Relaxed structures from a DFT study of a Si vacancy near the interface of SiO2 on relaxed Si0.5Ge0.5(001)

They can include metastable forms and reference structures, such as a clean host or a free molecule. Learned potentials proposed many of the starting structures, and made any amorphous part.

A periodic cell (Ge47H4O72Si88, charge -2), relaxed in r2SCAN:
211
Lattice="11.1006 0 0 0 11.1006 0 0.0499 0.6202 30.3851" pbc="T T T"
O 10.363 5.476 0.109
Si 1.55 0.234 0.445
Ge 6.46 1.145 0.505
O 4.977 9.267 0.525
Ge 1.649 7.275 0.561
Si 10.317 10.395 0.697
Si 4.702 4.8 0.772
Si 6.6 6.358 0.759
Si 9.566 4.336 0.989
Si 5.761 8.392 1.691
Si 8.37 0.236 1.878
Ge 0.068 2.804 1.859
Si 2.839 5.722 1.94
Ge 5.547 2.916 1.999
Ge 0.009 8.499 1.954
O 1.838 11.012 2.037
Si 8.183 5.641 2.319
Ge 3.958 1.479 3.189
Ge 4.209 7.238 3.229
Si 7.04 9.839 3.182
Si 1.397 4.306 3.258
Si 1.317 9.999 3.264
Ge 9.603 1.708 3.371
Ge 9.672 7.152 3.385
Si 6.89 4.204 3.549
Ge 5.581 0.221 4.545
Si 2.847 8.705 4.605
Ge 11.02 0.209 4.706
Si 2.826 3.013 4.66
Ge 0.058 5.722 4.684
Ge 5.468 5.722 4.738
Si 8.333 8.584 4.726
Si 8.315 2.98 4.901
Ge 1.426 1.62 6.046
Ge 1.459 7.23 6.014
Si 4.216 9.979 6.036
Ge 6.949 1.508 6.146
Si 4.059 4.383 6.133
Si 9.734 4.396 6.136
Ge 6.969 7.128 6.079
Si 9.673 9.938 6.133
Si 2.793 0.188 7.434
Si 8.333 0.166 7.544
Ge 0.04 3.011 7.493
Ge 5.532 3.003 7.471
Si 8.336 5.737 7.491
Si 2.751 5.791 7.479
Ge 0.025 8.58 7.478
Ge 5.565 8.582 7.455
Ge 4.119 1.599 8.874
Ge 9.717 1.592 8.887
Si 1.414 4.401 8.877
Si 6.973 4.354 8.866
Ge 4.141 7.172 8.859
Ge 9.691 7.154 8.876
Si 1.45 9.935 8.87
Si 6.962 9.914 8.895
Ge 5.548 5.73 10.239
Si 2.78 3.034 10.258
Si 8.349 3.001 10.257
Ge 11.08 5.712 10.274
Si 2.791 8.564 10.271
Si 8.313 8.557 10.264
Ge 0.042 11.286 10.285
Ge 5.553 11.289 10.275
Si 4.142 4.378 11.648
Ge 1.426 7.109 11.647
Si 9.685 9.909 11.624
Ge 1.449 1.632 11.687
Ge 6.994 1.612 11.671
Si 9.683 4.34 11.678
Ge 6.954 7.134 11.659
Si 4.154 9.919 11.66
Ge 5.587 3.076 13.046
Si 8.299 5.695 13.031
Ge 11.062 8.51 12.982
Si 2.831 11.298 13.037
Si 8.36 11.269 13.039
Ge 0.021 3.031 13.107
Si 2.761 5.675 13.069
Ge 5.526 8.534 13.072
Si 1.377 9.905 14.275
Ge 4.246 1.615 14.427
Ge 9.701 7.029 14.406
Si 7.018 9.871 14.4
Ge 9.697 1.594 14.466
Si 6.926 4.461 14.512
Ge 4.062 7.112 14.465
Si 1.445 4.344 14.563
Si 2.606 8.533 15.738
Si 8.307 3.038 15.807
Si 8.371 8.486 15.761
Ge 0.062 11.229 15.786
Ge 5.702 11.261 15.804
Si 2.808 2.89 15.909
Ge 0.042 5.763 15.967
Ge 5.495 5.85 15.965
Ge 3.739 10.27 16.862
Si 1.995 0.858 16.979
Si 10.177 9.409 16.962
Si 0.823 7.761 17.123
Si 7.122 1.559 17.159
Ge 9.805 4.172 17.322
Si 4.208 4.272 17.265
Si 6.94 7.332 17.252
H 10.792 3.105 17.818
O 8.32 0.901 18.109
O 7.646 6.237 18.224
O 6.349 8.462 18.311
H 3.932 9.897 18.328
Si 5.485 2.634 18.406
O 3.285 5.056 18.432
O 9.762 9.815 18.515
O 1.817 0.735 18.648
O 4.318 1.552 18.822
O 1.044 7.646 18.782
Si 8.79 5.47 19.06
Si 8.877 10.969 19.218
O 0.866 5.168 19.549
Si 2.888 1.524 19.572
O 9.827 6.593 19.636
O 2.218 2.974 19.682
Si 2.348 4.555 19.657
O 6.155 3.093 19.817
Si 6.523 9.046 19.81
Si 0.326 6.665 19.854
O 7.569 10.277 19.897
O 9.831 0.642 20.299
O 8.072 4.789 20.356
O 5.078 9.546 20.38
O 7.027 7.88 20.841
Si 6.658 4.192 20.869
O 3.183 0.963 21.046
O 5.502 5.321 20.967
O 2.917 4.968 21.105
O 3.859 7.359 21.23
O 0.66 7.078 21.379
Si 4.32 8.851 21.643
Si 4.145 5.828 21.667
Si 10.424 11.363 21.766
O 9.959 9.83 21.964
O 0.926 11.384 22.027
O 3.044 9.703 22.122
O 6.87 3.446 22.273
Si 2.523 11.239 22.259
Si 6.847 7.854 22.455
O 5.462 8.651 22.802
O 9.758 1.238 22.855
O 6.84 6.353 23.038
Si 0.547 6.845 22.975
O 8.069 8.547 23.186
O 4.159 5.64 23.276
Si 9.565 9.058 23.317
O 11.008 5.419 23.369
O 10.675 7.952 23.615
O 3.044 0.677 23.691
O 1.978 6.97 23.693
Si 6.523 3.015 23.786
O 5.082 2.308 23.866
O 7.592 1.894 24.243
Si 9.206 1.919 24.21
O 9.654 3.446 24.165
Si 3.175 6.2 24.451
Si 10.074 4.92 24.596
Si 7.167 5.862 24.559
O 9.483 10.045 24.554
Si 4.045 1.424 24.736
O 6.596 4.351 24.71
O 8.767 5.859 24.745
O 2.654 4.979 25.364
O 3.939 7.286 25.354
O 9.768 1.236 25.563
O 3.149 2.43 25.613
O 6.524 6.923 25.593
O 4.842 11.531 25.748
O 0.645 10.578 25.808
Si 10.137 10.779 25.799
O 10.853 4.9 25.998
Si 5.205 7.527 26.337
Si 3.14 3.832 26.408
O 5.298 9.107 26.653
O 4.591 4.223 26.979
O 2.959 10.331 27.013
Si 4.567 10.516 27.008
O 9.527 10.124 27.138
Si 1.464 10.846 27.193
O 1.217 1.3 27.518
Si 10.619 4.945 27.604
O 2.212 3.68 27.702
O 5.016 6.709 27.711
O 9.109 5.444 27.9
O 10.861 3.462 28.243
Si 5.167 5.153 28.175
O 0.556 6.04 28.204
O 6.7 4.677 28.301
Si 1.169 2.656 28.401
O 0.762 9.976 28.358
Si 10.265 9.665 28.51
O 5.026 11.046 28.466
O 10.174 8.101 28.833
Si 7.971 5.332 29.057
Si 0.134 7.006 29.462
H 7.046 2.297 29.557
O 4.388 4.997 29.574
O 7.436 6.761 29.658
O 9.63 10.582 29.656
O 1.515 2.263 29.917
Si 4.708 11.265 30.099
O 8.532 4.366 30.234
O 3.078 11.481 30.178
H 2.674 8.913 30.37

A periodic cell (Ge47H4O72Si88, charge -2), relaxed in r2SCAN:
211
Lattice="11.1006 0 0 0 11.1006 0 0.0499 0.6202 30.3851" pbc="T T T"
O 3.64 0.148 0.066
O 10.495 5.4 0.091
O 5.28 9.273 0.363
Ge 6.749 1.201 0.493
Ge 1.633 7.361 0.538
Si 10.069 10.531 0.534
Si 4.726 4.865 0.711
Si 6.67 6.359 0.725
Si 9.64 4.327 0.995
Si 2.669 0.972 1.102
Si 5.836 8.383 1.638
Ge 10.977 8.612 1.791
Ge 0.067 2.76 1.892
Ge 5.708 3.012 1.858
Si 2.816 5.757 1.88
O 1.868 10.903 1.911
Si 8.321 0.138 1.953
Si 8.248 5.664 2.295
Ge 3.988 1.786 3.013
Si 1.25 9.974 3.144
Si 1.31 4.383 3.215
Ge 4.189 7.271 3.153
Si 6.93 9.845 3.204
Ge 9.663 7.237 3.33
Ge 9.57 1.655 3.359
Si 6.923 4.256 3.519
Ge 5.357 0.167 4.435
Si 2.751 8.674 4.535
Si 2.71 3.081 4.595
Ge 11.009 0.189 4.656
Ge 5.45 5.754 4.671
Ge 11.067 5.762 4.658
Si 8.276 8.602 4.701
Si 8.28 2.959 4.859
Ge 6.808 1.511 6.017
Ge 1.385 1.608 6
Ge 1.388 7.219 5.985
Si 4.07 9.964 6.003
Si 4.041 4.393 6.057
Si 9.678 4.391 6.107
Ge 6.933 7.136 6.053
Si 9.633 9.944 6.09
Si 2.72 0.193 7.428
Si 8.229 0.17 7.443
Ge 5.476 3.006 7.426
Ge 11.098 3.012 7.447
Si 2.696 5.774 7.422
Ge 5.501 8.595 7.399
Si 8.286 5.733 7.468
Ge 11.07 8.585 7.453
Ge 4.072 1.601 8.844
Ge 9.636 1.593 8.809
Si 1.372 4.391 8.841
Si 6.918 4.354 8.833
Ge 4.085 7.168 8.805
Ge 9.644 7.152 8.849
Si 6.904 9.918 8.845
Si 1.378 9.94 8.855
Si 2.732 3.031 10.232
Si 8.299 3.001 10.218
Ge 5.491 5.733 10.205
Ge 11.043 5.71 10.242
Si 2.738 8.557 10.235
Si 8.258 8.56 10.226
Ge 5.509 11.291 10.243
Ge 11.051 11.288 10.241
Ge 1.385 1.624 11.646
Ge 6.955 1.609 11.644
Si 9.642 4.336 11.64
Si 4.095 4.377 11.623
Ge 1.384 7.104 11.628
Ge 6.904 7.138 11.628
Si 4.111 9.909 11.624
Si 9.628 9.904 11.602
Ge 5.551 3.08 13.019
Si 8.266 5.7 12.993
Ge 11.015 8.508 12.962
Si 2.779 11.283 12.998
Si 8.316 11.265 13.024
Ge 11.078 3.031 13.077
Si 2.727 5.674 13.055
Ge 5.485 8.539 13.057
Si 1.341 9.89 14.263
Ge 4.205 1.605 14.386
Ge 9.667 1.585 14.445
Ge 9.655 7.027 14.397
Si 6.98 9.874 14.397
Si 1.401 4.342 14.536
Si 6.902 4.47 14.479
Ge 4.035 7.107 14.46
Si 2.572 8.522 15.737
Si 8.283 3.047 15.773
Si 8.331 8.486 15.767
Ge 0.034 11.22 15.776
Ge 5.673 11.281 15.798
Si 2.765 2.878 15.865
Ge 11.111 5.764 15.952
Ge 5.499 5.859 15.954
Ge 3.718 10.262 16.85
Si 1.972 0.853 16.965
Si 10.152 9.396 16.957
Si 0.797 7.746 17.147
Si 7.123 1.583 17.157
Si 4.206 4.242 17.185
Ge 9.791 4.152 17.294
Si 6.933 7.337 17.309
H 10.783 3.074 17.758
O 8.36 0.93 18.06
O 7.675 6.229 18.238
H 3.921 9.878 18.314
Si 5.455 2.632 18.387
O 3.336 5.062 18.364
O 6.368 8.429 18.422
O 9.719 9.802 18.504
O 1.809 0.745 18.635
O 4.346 1.483 18.793
O 1.01 7.611 18.81
Si 8.792 5.413 19.066
Si 8.875 10.996 19.189
O 0.924 5.102 19.466
Si 2.917 1.496 19.551
Si 2.428 4.552 19.604
O 2.322 2.973 19.651
O 9.851 6.485 19.692
O 5.941 3.244 19.813
Si 0.354 6.563 19.866
Si 6.553 9.098 19.889
O 7.535 10.381 19.867
O 9.845 0.638 20.273
O 8.047 4.708 20.332
O 5.102 9.574 20.463
Si 6.6 4.239 20.882
O 3.175 0.941 21.03
O 3.016 4.995 21.031
O 7.16 8.052 20.989
O 5.589 5.486 21.093
O 3.834 7.431 21.31
O 0.753 6.829 21.409
Si 4.154 5.899 21.701
Si 4.339 8.903 21.736
Si 10.405 11.312 21.741
O 10.042 9.739 21.873
O 0.897 11.433 22.031
O 3.064 9.76 22.218
O 6.77 3.427 22.254
Si 2.494 11.286 22.276
Si 6.954 8.045 22.606
O 9.598 1.079 22.833
O 5.48 8.691 22.896
Si 0.515 6.658 23.003
O 7.112 6.531 23.139
O 4.083 5.675 23.302
Si 9.671 9.024 23.273
O 10.367 7.597 23.356
O 8.063 8.934 23.372
O 0.042 5.213 23.548
O 2.959 0.8 23.691
Si 6.453 3.063 23.794
O 1.88 7.009 23.806
O 4.999 2.402 23.966
Si 9.101 1.803 24.189
O 7.495 1.912 24.233
O 9.681 3.286 24.187
Si 3.141 6.254 24.507
O 10.277 9.874 24.466
Si 7.296 5.893 24.629
O 6.597 4.43 24.657
Si 10.151 4.711 24.737
Si 3.942 1.489 24.786
O 8.872 5.696 24.927
O 3.994 7.334 25.34
O 9.575 1.021 25.511
O 2.659 5.057 25.474
O 6.611 6.957 25.642
O 3.054 2.479 25.694
Si 10.333 10.73 25.813
O 4.682 11.52 25.756
O 10.912 4.536 26.147
O 0.793 10.995 26.123
Si 5.257 7.561 26.336
Si 3.162 3.883 26.484
O 5.324 9.139 26.668
O 4.673 4.228 26.937
O 9.629 9.921 27.012
Si 4.584 10.536 27.065
O 3.007 10.287 27.351
Si 1.55 10.937 27.563
Si 10.757 4.809 27.747
O 5.058 6.72 27.695
O 2.36 3.763 27.861
O 9.229 5.304 27.968
O 1.576 1.318 28.145
Si 5.235 5.163 28.138
O 0.638 6.037 28.165
O 6.767 4.687 28.285
O 5.238 11.164 28.407
Si 10.183 9.589 28.51
O 0.67 9.992 28.522
O 11.116 3.47 28.627
Si 1.492 2.773 28.819
O 10.171 8.014 28.815
Si 8.038 5.316 29.066
Si 0.194 6.991 29.43
O 4.441 5.011 29.53
H 7.489 2.33 29.619
O 7.51 6.765 29.626
O 9.338 10.439 29.567
Si 5.172 11.36 30.054
O 2.064 2.627 30.328
O 8.544 4.389 30.294
H 2.689 8.994 30.378

A periodic cell (Ge47H4O72Si88, charge +2), relaxed in HSE06:
211
Lattice="11.1006 0 0 0 11.1006 0 0.0499 0.6202 30.3851" pbc="T T T"
O 1.756 2.071 0.117
O 10.536 5.492 0.064
Ge 6.728 1.24 0.384
Ge 1.732 7.319 0.387
O 5.183 9.376 0.435
Si 6.654 6.411 0.646
Si 4.778 4.856 0.664
Si 9.557 4.5 0.874
Si 9.632 9.85 0.925
Si 2.648 1.01 1.077
Si 5.812 8.419 1.61
Ge 5.743 3.012 1.829
Si 2.915 5.796 1.81
O 1.68 11.027 1.834
Ge 0.098 8.391 1.91
Si 8.203 0.223 1.976
Ge 10.975 3.125 2.146
Si 8.202 5.733 2.274
Ge 4.032 1.766 2.989
Ge 4.246 7.276 3.148
Si 1.302 10.03 3.132
Si 1.527 4.453 3.239
Si 6.925 9.801 3.234
Ge 9.646 1.55 3.384
Ge 9.662 7.193 3.397
Si 6.959 4.247 3.483
Ge 5.401 0.182 4.441
Si 2.82 8.698 4.494
Si 2.807 3.046 4.618
Ge 11.088 0.139 4.718
Ge 11.103 5.727 4.682
Ge 5.5 5.754 4.665
Si 8.308 8.609 4.738
Si 8.333 2.984 4.835
Ge 6.879 1.497 6.006
Ge 1.443 1.618 6.018
Ge 1.474 7.229 5.958
Si 4.121 9.958 5.998
Si 4.115 4.387 6.062
Si 9.73 4.36 6.124
Ge 6.969 7.122 6.066
Si 9.672 9.921 6.128
Si 2.781 0.187 7.422
Ge 5.545 3.006 7.426
Si 2.759 5.767 7.414
Ge 5.539 8.589 7.408
Si 8.277 0.165 7.459
Ge 0.047 2.997 7.474
Si 8.332 5.725 7.469
Ge 0.018 8.547 7.453
Ge 4.131 1.587 8.841
Ge 9.678 1.582 8.828
Si 6.973 4.349 8.84
Si 1.428 4.395 8.839
Ge 4.13 7.158 8.812
Si 1.438 9.927 8.841
Si 6.944 9.912 8.848
Ge 9.693 7.13 8.859
Si 2.787 3.027 10.219
Si 8.342 2.995 10.226
Ge 5.541 5.729 10.21
Si 2.781 8.548 10.235
Si 8.299 8.551 10.219
Ge 11.107 11.273 10.239
Ge 11.096 5.699 10.252
Ge 5.558 11.284 10.253
Ge 1.437 1.623 11.642
Si 9.684 4.33 11.642
Si 4.137 4.372 11.619
Ge 1.425 7.106 11.634
Ge 6.946 7.139 11.634
Si 4.151 9.902 11.622
Si 9.668 9.894 11.593
Ge 6.996 1.609 11.652
Ge 5.588 3.078 13.02
Si 2.766 5.671 13.049
Si 8.305 5.694 12.989
Ge 11.046 8.502 12.966
Si 2.822 11.278 12.994
Si 8.359 11.258 13.015
Ge 11.115 3.022 13.075
Ge 5.516 8.535 13.061
Si 1.377 9.891 14.254
Ge 4.24 1.6 14.382
Ge 9.696 1.581 14.443
Ge 9.682 7.022 14.4
Si 7.017 9.874 14.389
Si 1.433 4.347 14.529
Si 6.939 4.47 14.477
Ge 4.061 7.105 14.462
Si 2.594 8.526 15.731
Si 2.797 2.879 15.842
Si 8.318 3.049 15.771
Si 8.352 8.481 15.761
Ge 0.068 11.219 15.755
Ge 5.707 11.283 15.787
Ge 5.526 5.852 15.945
Ge 0.034 5.758 15.953
Ge 3.748 10.268 16.834
Si 2.005 0.861 16.943
Si 10.171 9.407 16.942
Si 0.81 7.753 17.14
Si 7.139 1.598 17.157
Si 4.215 4.247 17.178
Ge 9.83 4.136 17.304
Si 6.957 7.32 17.308
H 10.833 3.051 17.724
O 8.365 0.945 18.056
O 7.707 6.182 18.179
O 3.321 5.083 18.313
H 3.961 9.877 18.294
Si 5.458 2.64 18.386
O 6.391 8.389 18.424
O 9.731 9.83 18.47
O 1.827 0.768 18.599
O 4.352 1.486 18.763
O 1 7.617 18.793
Si 8.801 5.399 19.068
Si 8.873 10.999 19.181
O 0.925 5.122 19.45
Si 2.925 1.52 19.527
O 2.344 3 19.599
Si 2.431 4.579 19.571
O 9.847 6.485 19.673
O 5.943 3.253 19.801
O 7.53 10.37 19.825
Si 0.346 6.574 19.859
Si 6.556 9.087 19.883
O 9.83 0.618 20.284
O 8.039 4.707 20.325
O 5.096 9.553 20.432
Si 6.589 4.247 20.877
O 3.169 0.979 21.011
O 3.021 5.028 20.99
O 7.17 8.077 21.009
O 5.587 5.495 21.095
O 0.717 6.855 21.405
O 3.841 7.445 21.37
Si 4.152 5.902 21.7
Si 4.343 8.93 21.734
Si 10.406 11.331 21.75
O 10.069 9.767 21.958
O 0.896 11.474 22.022
O 3.071 9.8 22.2
Si 2.491 11.317 22.25
O 6.729 3.437 22.255
Si 6.947 8.094 22.618
O 9.599 1.097 22.845
O 5.488 8.766 22.896
Si 0.497 6.678 22.995
O 7.063 6.58 23.169
O 4.051 5.623 23.299
Si 9.669 9.05 23.339
O 10.399 7.642 23.425
O 8.066 8.946 23.407
O 11.101 5.233 23.522
O 2.94 0.828 23.678
Si 6.421 3.085 23.792
O 1.864 6.974 23.813
O 4.957 2.458 24.023
O 9.589 3.335 24.139
Si 9.05 1.84 24.155
O 7.446 1.912 24.218
Si 3.116 6.21 24.49
Si 7.269 5.917 24.63
O 10.208 9.871 24.599
O 6.593 4.446 24.664
Si 10.096 4.737 24.683
Si 3.909 1.5 24.777
O 8.847 5.738 24.944
O 3.962 7.292 25.337
O 9.544 1.116 25.515
O 2.641 5.026 25.498
O 6.585 6.945 25.694
O 4.653 11.512 25.741
O 3.008 2.424 25.762
Si 10.277 10.837 25.848
O 10.863 4.506 26.107
O 0.733 11.091 26.212
Si 5.21 7.545 26.322
Si 3.123 3.849 26.495
O 5.245 9.12 26.693
O 4.635 4.175 26.963
Si 4.548 10.54 27.029
O 9.573 10.131 27.14
O 2.975 10.373 27.408
Si 1.527 11.017 27.609
Si 10.725 4.832 27.669
O 4.992 6.714 27.702
O 2.347 3.759 27.922
O 9.224 5.388 27.933
Si 5.19 5.161 28.099
O 0.622 6.059 28.087
O 1.502 1.349 28.321
O 6.735 4.719 28.265
O 5.23 11.152 28.392
Si 10.216 9.649 28.519
O 0.675 10.059 28.612
O 11.064 3.554 28.662
O 10.177 8.073 28.792
Si 1.423 2.841 28.874
Si 8.003 5.387 28.969
Si 0.202 7.021 29.316
O 4.444 4.986 29.528
H 7.59 2.34 29.578
O 7.52 6.833 29.581
O 9.397 10.402 29.732
Si 5.12 11.396 29.994
O 8.52 4.473 30.227
O 3.654 0.899 30.375
H 2.735 9.05 30.351

A periodic cell (Ge47H4O72Si88, charge +2), relaxed in HSE06:
211
Lattice="11.1006 0 0 0 11.1006 0 0.0499 0.6202 30.3851" pbc="T T T"
O 10.464 5.538 0.105
H 2.722 8.383 0.064
Ge 6.693 1.142 0.431
Ge 1.751 7.297 0.504
O 5.081 9.319 0.474
Si 4.743 4.782 0.646
Si 6.599 6.36 0.662
Si 2.28 0.981 0.783
Si 9.51 4.482 0.859
O 0.827 0.214 1.036
Si 10.487 10.439 0.969
Si 5.797 8.385 1.621
Ge 5.586 2.872 1.831
Si 2.916 5.725 1.849
Si 8.415 0.173 1.893
Ge 0.119 8.411 1.979
Ge 10.91 3.129 2.2
Si 8.12 5.645 2.294
Ge 3.77 1.579 2.898
Si 7.025 9.793 3.145
Ge 4.272 7.185 3.183
Si 1.503 4.409 3.267
Ge 9.581 1.55 3.445
Ge 9.623 7.141 3.363
Si 6.865 4.127 3.486
Si 1.169 9.52 3.757
Ge 5.376 0.098 4.356
Si 2.751 2.951 4.616
Ge 5.497 5.673 4.703
Ge 11.044 5.678 4.675
Si 2.952 8.485 4.737
Si 8.286 8.555 4.726
Ge 11.039 0.138 4.824
Si 8.272 2.946 4.889
Ge 6.807 1.435 6.005
Ge 1.434 1.58 6.093
Si 4.08 4.304 6.062
Si 9.692 4.325 6.149
Ge 1.391 7.106 6.062
Ge 6.962 7.075 6.08
Si 4.196 9.925 6.071
Si 9.603 9.855 6.18
Ge 5.514 2.952 7.445
Ge 11.108 2.96 7.505
Si 2.746 5.665 7.467
Si 8.321 5.695 7.498
Ge 5.571 8.533 7.465
Ge 11.081 8.515 7.508
Si 2.791 11.24 7.458
Si 8.217 11.223 7.483
Ge 9.642 1.537 8.842
Si 6.953 4.308 8.848
Ge 4.115 7.107 8.826
Ge 4.12 1.548 8.881
Si 1.394 4.336 8.887
Ge 9.667 7.089 8.906
Si 1.433 9.887 8.866
Si 6.94 9.868 8.907
Si 8.325 2.963 10.241
Ge 5.532 5.687 10.226
Ge 11.094 11.241 10.25
Si 2.774 2.983 10.254
Ge 11.082 5.666 10.287
Si 2.774 8.504 10.252
Si 8.298 8.52 10.267
Ge 5.55 11.25 10.289
Si 4.127 4.34 11.638
Si 4.139 9.866 11.641
Si 9.668 9.87 11.62
Ge 1.419 1.589 11.665
Ge 6.988 1.584 11.674
Si 9.666 4.296 11.662
Ge 1.417 7.075 11.654
Ge 6.931 7.104 11.653
Ge 5.583 3.054 13.039
Si 8.296 5.669 13.007
Ge 11.05 8.482 12.982
Si 8.359 11.242 13.032
Si 2.82 11.255 13.007
Ge 11.108 3 13.092
Si 2.763 5.646 13.06
Ge 5.513 8.51 13.074
Si 1.375 9.878 14.262
Ge 4.241 1.576 14.399
Ge 9.682 7.004 14.403
Si 7.015 9.857 14.395
Ge 9.691 1.567 14.459
Si 1.436 4.325 14.538
Si 6.93 4.452 14.495
Ge 4.056 7.086 14.465
Si 2.604 8.521 15.726
Si 8.32 3.039 15.782
Si 8.366 8.478 15.757
Ge 0.075 11.214 15.762
Ge 5.715 11.263 15.803
Si 2.805 2.866 15.856
Ge 0.043 5.749 15.947
Ge 5.518 5.846 15.95
Ge 3.75 10.257 16.846
Si 10.178 9.41 16.949
Si 2.01 0.852 16.955
Si 0.82 7.755 17.115
Si 7.151 1.584 17.167
Si 4.215 4.248 17.194
Ge 9.84 4.14 17.298
Si 6.956 7.331 17.281
H 10.837 3.058 17.738
O 8.388 0.96 18.075
O 7.694 6.189 18.154
O 3.296 5.074 18.313
H 3.952 9.863 18.305
Si 5.473 2.639 18.389
O 6.401 8.428 18.373
O 9.77 9.853 18.48
O 1.831 0.76 18.61
O 4.339 1.515 18.765
O 1.036 7.634 18.759
Si 8.817 5.435 19.031
Si 8.91 11.017 19.2
Si 2.915 1.537 19.536
O 0.907 5.153 19.474
O 2.297 3.005 19.6
Si 2.404 4.583 19.577
O 9.85 6.551 19.601
O 6.027 3.211 19.794
Si 0.345 6.626 19.831
Si 6.568 9.11 19.84
O 7.566 10.373 19.826
O 9.855 0.638 20.314
O 8.082 4.743 20.296
O 5.115 9.605 20.376
Si 6.632 4.271 20.832
O 7.149 8.059 20.941
O 3.187 1.013 21.02
O 3.017 5.027 20.989
O 5.59 5.499 20.958
O 3.855 7.461 21.199
O 0.683 6.974 21.365
Si 4.181 5.936 21.6
Si 4.335 8.935 21.639
Si 10.434 11.39 21.794
O 10.043 9.851 22.047
O 0.931 11.493 22.049
O 3.054 9.782 22.112
O 6.793 3.526 22.236
Si 2.526 11.312 22.244
Si 6.913 8.061 22.547
O 5.455 8.738 22.818
O 9.688 1.21 22.883
Si 0.519 6.78 22.959
O 7.008 6.547 23.091
O 4.154 5.744 23.208
O 11.087 5.332 23.435
O 8.027 8.886 23.352
Si 9.616 9.095 23.395
O 10.492 7.773 23.497
O 3.059 0.749 23.675
O 1.926 7.03 23.711
Si 6.464 3.136 23.756
O 4.999 2.493 23.913
Si 9.097 1.932 24.189
O 7.492 1.972 24.185
O 9.63 3.429 24.194
Si 3.177 6.273 24.389
Si 10.109 4.874 24.635
Si 7.251 5.954 24.578
Si 4.027 1.503 24.724
O 6.607 4.473 24.665
O 9.927 9.911 24.725
O 8.836 5.846 24.857
O 2.699 5.019 25.295
O 3.963 7.334 25.315
O 9.54 1.224 25.572
O 6.578 6.993 25.631
O 3.094 2.421 25.684
O 4.883 11.611 25.706
Si 10.217 10.915 25.909
O 10.899 4.777 26.053
O 0.717 11.112 26.061
Si 3.158 3.887 26.34
Si 5.22 7.591 26.289
O 5.291 9.167 26.649
O 4.632 4.237 26.897
Si 4.646 10.615 26.966
O 3.049 10.548 27.143
O 9.638 10.303 27.302
Si 1.582 11.084 27.417
Si 10.698 5.015 27.622
O 2.271 3.864 27.687
O 5.009 6.758 27.67
O 9.175 5.508 27.891
O 1.429 1.417 28.147
Si 5.173 5.198 28.06
O 0.544 6.245 28.133
O 6.711 4.732 28.24
O 0.921 9.983 28.408
O 5.197 11.134 28.428
O 11.024 3.673 28.52
Si 1.378 2.942 28.647
Si 10.426 9.842 28.623
Si 7.976 5.403 28.945
O 10.188 8.304 29.044
Si 0.157 7.134 29.428
O 4.409 5.01 29.482
H 7.366 2.348 29.557
O 7.473 6.819 29.605
O 10.021 10.845 29.827
Si 4.996 11.341 30.033
O 1.896 2.885 30.218
O 8.525 4.452 30.165
O 3.456 0.749 30.352
